| formula | space group | system | theory | remark | result |
|---|---|---|---|---|---|
| ordered In0.5Ga0.5Se | No. 156 | Bi atom occupying a Se lattice site (site 4 of 4), on 1 of 16 sublattice sites | r²SCAN+rVV10 | doubtful: the moment doesn't fit the electron count, so bands are partly filled on this k-mesh | total spin magnetic moment of the cell 0.778 Bohr magnetons; maximum atom-resolved spin moment 0.265 Bohr magnetons |
| Al3Mn | - | film, in (100) orientation,, ~9 Å thick, outermost Al replaced by Ga | DFT-PBEsol | - | average distance from each atom to its closest neighbor 2.391 angstrom; thickness excluding van der Waals radii 7.832 angstrom; distance from a substituent to the closest unsubstituted atom of the slab 2.492 angstrom |
| rock-salt ScSe | Fm-3m | Pd substituting for Sc, 1 in 16 | DFT-PBEsol | doubtful | ΔE_sub 1.5 eV |
| Sn2Sr3O7 | No. 63 | K atom occupying a Sr lattice site (5-fold site), on 1 of 12 sublattice sites | mBEEF | - | total spin magnetic moment of the cell 0.999 Bohr magnetons; maximum atom-resolved spin moment 0.091 Bohr magnetons |
| Al3PtRu4Ti2 | No. 160 | (11-20) face, 8.5 Å thick | r²SCAN+SOC | - | electronic density of states near the Fermi level (within about 0.2 eV) 0.557 states/eV per atom |
| Pb7S5SeTe | Imm2 | neutral S vacancy (site 3 of 5), 28-atom cell, from the pure elements | DFT-PBEsol | - | formation energy 2.1 eV |
| Ta3HfC2As2 | No. 156 | - | DFT-PBEsol | - | bulk elastic modulus 224 GPa |
| HgCdSeTe | No. 160 | (11-20) face, 6.7 Å thick | DFT-HSE06 | - | VBM depth below vacuum 5.8 eV |